First-principles data

perovskite (SrTiO3)_8 containing 6 substitutional Sn at Ti positions, single quasirandom atomic arrangement, relaxed to σij = 0 by r2SCAN+rVV10 (remark: not checked against measurements) => E_form from 0.25 perovskite-type SrTiO3 and 0.75 perovskite-type SrSnO3 25.7 meV per formula unit